Q: What does r²SCAN+D3(BJ) give for SnSeTe (#1)?
A: The formation energy is -0.23 eV/atom.

Q: What does MS-PBEl give for ZrTaMo2S8 (Pmm2) (+2% biaxial strain in the (010) plane)?
A: The density of states within about 0.4 eV of the Fermi level is 0.503 states/eV per atom.

Q: What does PBEsol give for Ti₄VGa₃ (#139)?
A: The lowest optical phonon at the zone centre (negative if imaginary) is 115.2 cm⁻¹.

Q: What does HSE06 give for Ba3ZnN2O (P4/mmm)?
A: The formation energy is -1.06 eV/atom.

Task: estimate the BEEF-vdW result for Hf₂CoSi₂ (#12) ((001)-plane biaxial strain: +3%, cell clamped out of plane).
Answer: density of states within about 0.2 eV of the Fermi level 0.691 states/eV per atom

Q: What does LDA give for Mn₂Co₄AlGe (#123) (-1.5% axial strain in the [001] direction)?
A: The density of states within about 0.2 eV of the Fermi level is 0.419 states/eV per atom, the spin polarisation near the Fermi level is 93.35 % and the largest spin moment on one atom is 2.720 μB.

In experiments on MnAu2 (tetragonal, I4/mmm), the ordered moment is 3.04 μB (for Mn, 290 K).
Task: estimate the PBEsol result for MnAu₂ (#12).
Answer: density of states within about 0.2 eV of the Fermi level 0.498 states/eV per atom and largest spin moment on one atom 3.843 μB

Q: What does PBEsol give for In₅GaP₃Sb₃ (#156) (-1.2% axial strain in the [0001] direction)?
A: The volume is 28.7 Å³/atom.

Task: estimate the HSE06 result for Pb₂ZrSnO₆ (#25).
Answer: electron effective mass 0.35 m_e

Q: What does HSE06 give for W2MoCo3 (Pmm2) (+2.4% biaxial strain in the (010) plane, other dimensions held) (remark: doubtful: the k-mesh, or the interpolation on it, may be too coarse)?
A: The density of states within about 0.2 eV of the Fermi level is 0.660 states/eV per atom.

Q: What does HSE06 give for CsKLiSb (P21/m) (on the lattice of CsRbLiSb)?
A: The electron effective mass is 0.20 m_e.

Task: estimate the r2SCAN result for Mn₃CoFe₆Ni₆ (#107) (+3% axial strain in the [001] direction).
Answer: magnetic moment 2.08 μB/atom

Q: What does vdW-DF2 give for Zr₄PtSi₄ (#12)?
A: The density of states within about 0.2 eV of the Fermi level is 0.533 states/eV per atom.

Task: estimate the PET-OMat-S (machine-learned potential) result for Ba6Zn2CdIn3 (Immm).
Answer: volume 37.9 Å³/atom

Task: estimate the PBEsol result for FeCo₃Si₂ (#12) (at a pressure of 7.5 GPa).
Answer: volume 10.2 Å³/atom

Q: What does r2SCAN give for Nb5Se4 (I4/m)?
A: The formation energy is -0.80 eV/atom.